First-principles data

Y2BiO2(101) [I4/mmm] deposited on MgTe(10-10) [P63mc] by r2SCAN+rVV10 → shortest interatomic distance across the interface 1.95 Å, interface dipole -2.12 eV
Si3N4(10-10) [P31c] deposited on AlGaAs2(112) [P-4m2] [zincblende (110)] by r2SCAN+rVV10 → work of separation per unit area 2.00 J/m², shortest interatomic distance across the interface 1.86 Å, interface dipole 1.68 eV